| compound | space group | system | functional | remark | result |
|---|---|---|---|---|---|
| WMnPd14 | P4/mmm | neutral Pd vacancy (site 3 of 5), 32-atom cell, from the pure elements | HSE06 hybrid DFT | doubtful: it includes the strain energy of another functional's geometry | formation energy E_f 1.67 eV |
| InSnSe3 | - | neutral V_Sn in a sheet, 30-atom simulation cell | HSE06 hybrid DFT | doubtful: the run may have ended in a false, metastable or unconverged electronic or spin state | WF 6.05 eV |
| Ba2Sr2Cu | P4/mmm, tetragonal | neutral Cu_i, 30 atoms per supercell, pure elements as reference | PET-OMAD-S (machine-learned potential) | - | formation energy E_f 0.29 eV |
| YZnAsO(11-20) slab | R-3m, rhombohedral | film thickness 5.9 Å | SOGGA | - | VBM depth below vacuum 4.21 eV |
| VPt5Ni6(001) slab | Immm, orthorhombic | film thickness 11.3 Å | DFT (PBEsol) | - | WF 5.29 eV |
| BeZn3Te4(100) slab | I-42m, tetragonal | film thickness 6.0 Å | HSE06 hybrid DFT | - | average distance from each atom to its closest neighbor 2.437 Å; film thickness t from the outermost nuclear positions 6.518 Å; minimum interatomic distance 2.350 Å |
| RaI4 | P-1, triclinic | - | PET-MAD-S 1.6 (machine-learned potential) | - | enthalpy of formation -1.37 eV per atom |
| HfSn2GeO8(010) slab | Cmmm, orthorhombic | film thickness 10.0 Å | optB86b-vdW | - | VBM depth below vacuum 7.27 eV |
| UCo4B | P6/mmm, hexagonal | - | DFT (PBEsol) | doubtful | lattice constant a 4.799 Å; lattice parameter c 6.851 Å |
| YAg9Bi2 | C2/m, monoclinic | neutral Y_Ag (site 1 of 3), 36 atoms per supercell, pure elements as reference | BEEF-vdW | doubtful: it includes the strain energy of another functional's geometry | formation energy E_f -0.49 eV |
| Hf3Zn3N | Fd-3m, cubic | In_Hf, site fraction 1/12 | PET-OMat-S (machine-learned potential) | - | ΔE_sub 2.38 eV |
| MgLaNi2Si2(11-20) slab | P-3m1, trigonal | film thickness 6.1 Å | SevenNet-l3i5 (machine-learned potential) | - | surface energy γ 1.17 J/m^2 |
| TiSn3S8 | P3m1, trigonal | I_S (site 7 of 8), site fraction 1/24 | r²SCAN+D3(BJ) | doubtful: the moment doesn't fit the electron count, so bands are partly filled on this k-mesh | total magnetization of the cell 0.625 μB; largest single-site spin moment (m_max) 0.098 μB |
| Sc5Rh2Au | Fmmm, orthorhombic | neutral Au_i, 32-atom simulation cell | HSE06 hybrid DFT | - | average DOS within approximately ±0.4 eV of the Fermi level 0.599 states/eV per atom |
| InSbTe2 | R3m | Se substituting for Te (site 1 of 2), 1 in 14 | HSE06 hybrid DFT | doubtful: it includes the strain energy of another functional's geometry | ΔE_sub -0.24 eV |
| ScAlO3 perovskite | - | Li_Sc, site fraction 1/8 | r2SCAN meta-GGA | doubtful: the moment doesn't fit the electron count, so bands are partly filled on this k-mesh | total magnetization of the cell 1.868 μB; largest single-site spin moment (m_max) 0.415 μB |
| Y2IrGa3 | P63/mmc | Al substituting for Ga, 1 in 18 | BLYP | - | average DOS within approximately ±0.4 eV of the Fermi level 0.553 states/eV per atom |
| Ca3Pt4Ga4 | I-42m | neutral Ca vacancy (site 2 of 2), 33-atom cell, from the pure elements | DFT (PBEsol) | - | formation energy E_f 2.54 eV |
| ordered Hf1.5Ti1.5MoN4 | P2/m, monoclinic | - | PET-OMat-S (machine-learned potential) | doubtful: the cell and its end members may not have kept one structure | Ti3MoN4–Hf3MoN4 mixing energy (R-3m endmembers as reference) 15.81 meV/atom |
| Sc2Ir | Fd-3m | Co substituting for Ir, 1 in 8 | TM | doubtful: it includes the strain energy of another functional's geometry | ΔE_sub 1.53 eV |
| Rh3Co3Al2 | Pm, monoclinic | - | HSEsol | - | calculated electronic band gap 0.00 eV |
| RbZnInAs2 | C2/m | (100) surface, 13.5 Å film | HSE06 hybrid DFT | - | calculated smallest direct gap 0.945 eV |
| FeCo2Ni2(11-20) slab | R3m, rhombohedral | film thickness 6.1 Å | DFT-LDA | - | average DOS within approximately ±0.2 eV of the Fermi level 1.333 states/eV per atom; spin polarisation in the vicinity of the Fermi level -76.72 %; largest single-site spin moment (m_max) 3.088 μB |
| CuCd2AlS4 | I-4 | - | r2SCAN meta-GGA | - | electron effective mass m* 0.19 m0 |
| RbCa2Cl5 | Immm | (100) surface, 8.4 Å film | HSE12 | - | calculated smallest direct gap 6.182 eV |
| LiMgCl2Br(001) slab | P2_1/m, monoclinic | film thickness 9.0 Å | rVV10 | - | electron affinity χ 3.34 eV |
| Zn6S5Se | P31m, trigonal | neutral V_Zn (site 2 of 3), 36-atom simulation cell | r2SCAN meta-GGA | - | mean outward displacement of first-shell atoms from the defect site -0.029 Å; maximum host-atom displacement 0.070 Å |
| BaV2O6(010) slab | C2/m, monoclinic | film thickness 5.6 Å | r2SCAN meta-GGA | - | VBM depth below vacuum 7.30 eV |
| ordered W0.5Mo0.5SSe | - | Cl_S (next to 2 Mo and 1 W) in a sheet, site fraction 1/12 | HSE06 hybrid DFT | doubtful | ΔE_sub 1.51 eV |
| YScO2 | R-3m | V substituting for Sc, 1 in 7 | HSE06 hybrid DFT | doubtful: it includes the strain energy of another functional's geometry | ΔE_sub 1.47 eV |
| TiMnCoSn | F-43m | Mo substituting for Mn, 1 in 8 | MACE-MPA-0 (machine-learned potential) | - | ΔE_sub 0.92 eV |
| Ga7PAs2Sb4 | Imm2, orthorhombic | neutral P_As (site 1 of 2), 28 atoms per supercell, pure elements as reference | r²SCAN+rVV10 | - | formation energy E_f 0.02 eV |